First-principles data

According to DFT (PBEsol), a neutral O vacancy (next to 2 Ge and 1 Si) in orthorhombic GeO4Si (Cmmm) (-1.5% biaxial strain in the (001) plane ({001} in the parent tetragonal cell), 24-atom supercell) has a mean outward shift of the defect site's first shell of neighbours of -0.094 Å and a largest shift of a host atom of 0.177 Å.
At the DFT (PBEsol) level, substitutional Ge on the N site in w-InN (sublattice concentration 1/18) (remark: doubtful) shows a net spin moment of the cell of 0.182 μB and a largest spin moment on one atom of 0.029 μB.
According to DFT (PBEsol), a (1 0 1) slab of tetragonal As2BaCu2 (I4/mmm) (film thickness 3.9 Å) has a surface energy of 0.75 J/m².
At the DFT (PBE) level, a (0 1 0) slab of orthorhombic O8Ti3Zr (Cmmm) (film thickness 10.0 Å) shows an electron affinity of 5.53 eV.
At the DFT (PBEsol) level, a sheet of HfPtSe3Te (Pm) (2 layers) (remark: doubtful) shows a density of states within about 0.2 eV of the Fermi level of 0.152 states/eV per atom.
According to r²SCAN+D3(BJ), hexagonal MoS4W (P-6m2) has a shear modulus (Hill average) of 43.00 GPa, a Young's modulus (Hill average) of 104.5 GPa, an elastic constant C11 of 245.9 GPa, an elastic constant C12 of 60.09 GPa, an elastic constant C13 of 10.11 GPa and an elastic constant C33 of 54.08 GPa.
According to PBE+D3, trigonal Al2InSbSr (P3m1) (remark: doubtful: it includes the strain energy of another functional's geometry) has a formation energy of -0.23 eV per atom.
At the DFT (PBE) level, a neutral Mo vacancy in hexagonal MoN5W4 (P-6m2) (supercell size: 40 atoms) shows a mean outward shift of the defect site's first shell of neighbours of -0.001 Å and a largest shift of a host atom of 0.130 Å.
According to hybrid DFT (HSE06), a sheet of InSb3Se4TeS (remark: doubtful: it includes the strain energy of another functional's geometry) has an energy of mixing from InSb3Se4Te2 and InSb3Se4S2 as such sheets of 24.09 meV/atom.
At the DFT (r2SCAN) level, trigonal AsGaInP (P3m1) shows a theoretical band gap of 0.75 eV.
According to DFT (PBE), Mo substituting for Nb (site 1 of 2) in TaNbP2 (Cm) (25% Mo) has a lattice constant a of 11.83 Å, a lattice constant b of 3.327 Å, a lattice constant c of 6.667 Å, a mean distance from the doped site to its 6 nearest neighbours of 2.508 Å and a change in volume per atom of -1.274 %.
At the PET-OMAD-S (machine-learned potential) level, Ru4CuAg3 (R-3m) shows a volume of 14.3 Å³ per atom.